At the ωB97M-V//ωB97X-D3(BJ) level, the gas-phase dissociation c-C5HF7⁺ → C5HF6⁺ (SMILES F[C]1C(F)=CC(F)(F)C1(F)F) + F (parent molecule: 1,3,3,4,4,5,5-heptafluorocyclopentene) (remark: not checked against measurements) shows a dissociation energy at 0 K of 2.18 eV.
At the ωB97M-V//ωB97X-D3(BJ) level, the gas-phase dissociation SnCl4(PH3)⁺ (in loosely held pieces) → SnCl3(PH3)⁺ + Cl (remark: not checked against measurements; DFT may falsely share the charge between the ion's pieces) shows a dissociation energy at 0 K of 1.19 eV.
At the ωB97M-V//ωB97X-D3(BJ) level, the unimolecular decomposition BBrI⁻ → Br⁻ + BI in vacuum (remark: not checked against measurements) shows a dissociation energy at 0 K of 1.42 eV.
At the ωB97M-V//ωB97X-D3(BJ) level, HfH₃(SH)⁻(g) → HfH₃(g) + SH⁻(g) (remark: not checked against measurements) shows a dissociation energy at 0 K of 2.82 eV.
At the ωB97M-V//ωB97X-D3(BJ) level, the dissociation of gas-phase MoO(NH₂)₂⁺ into Mo(NH₂)₂⁺ and O (remark: not checked against measurements) shows a dissociation energy at 0 K of 6.23 eV.
According to ωB97M-V//ωB97X-D3(BJ), the gas-phase dissociation ZnEt(OSiMe3)⁺ → Zn(OSiMe3) + C2H5⁺ (remark: not checked against measurements) has a dissociation energy at 0 K of 2.31 eV.
According to ωB97M-V//ωB97X-D3(BJ), the gas-phase dissociation MoH2Cl4⁻ (rearranged) → MoHCl4 + H⁻ (remark: not checked against measurements; unsure, as CCSD(T) disagrees) has a dissociation energy at 0 K of 5.01 eV.
At the ωB97M-V//ωB97X-D3(BJ) level, the gas-phase dissociation AlMePh⁺ → AlPh + CH3⁺ (remark: not checked against measurements) shows a dissociation energy at 0 K of 5.58 eV.
At the ωB97M-V//ωB97X-D3(BJ) level, the gas-phase dissociation InHMe2⁺ → InMe2 + H⁺ (remark: not checked against measurements) shows a dissociation energy at 0 K of 8.12 eV.
At the ωB97M-V//ωB97X-D3(BJ) level, the gas-phase dissociation BMe2(AsH3)⁺ → BMe(AsH3) + CH3⁺ (remark: not checked against measurements; a ground state's spin is unsure) shows a dissociation energy at 0 K of 8.01 eV.
According to ωB97M-V//ωB97X-D3(BJ), the gas-phase dissociation MoCp(CO)3⁻ → Mo(CO)3 + Cp⁻ (remark: not checked against measurements; may be wrong, to judge by measurements) has a dissociation energy at 0 K of 4.59 eV.
At the ωB97M-V//ωB97X-D3(BJ) level, the gas-phase dissociation Mo(NtBu)2H⁺ → Mo(NtBu)2⁺ + H (remark: not checked against measurements) shows a dissociation energy at 0 K of 2.75 eV.
At the ωB97M-V//ωB97X-D3(BJ) level, ZrCl(OH)⁺ → ZrCl⁺ + OH (gas phase) (remark: not checked against measurements) shows a dissociation energy at 0 K of 5.55 eV.
At the ωB97M-V//ωB97X-D3(BJ) level, the gas-phase dissociation SbH2(SMe)⁺ → SbH2 + SMe⁺ (remark: not checked against measurements) shows a dissociation energy at 0 K of 2.99 eV.
At the ωB97M-V//ωB97X-D3(BJ) level, the dissociation of RuCl(CO)₃⁺ into RuCl(CO)₂ and CO⁺ in the gas phase (remark: not checked against measurements) shows a dissociation energy at 0 K of 7.32 eV.
According to ωB97M-V//ωB97X-D3(BJ), Zr(NH₂)₄⁺ → Zr(NH₂)₃⁺ + NH₂ (gas phase) (remark: not checked against measurements) has a dissociation energy at 0 K of 1.85 eV.